With HSE, we obtain for a Ga atom (bonded to 1 O at 1.89 Å and 3 N at 1.93 to 1.95 Å; bonded to the added O; 0.9 Å into the GaN from the interface at the Ga face (0001) of GaN) at a Ga dangling bond (backed by three N) with added OH (charge 0; 0.2 Å into the amorphous Al2SiO5 from the interface at the Ga face (0001) of GaN) in a stack of Al2SiO5 on GaN(0001) (remark: one small model of the interface) a net charge on Ga from ground-state IAO population analysis of 0.95 e.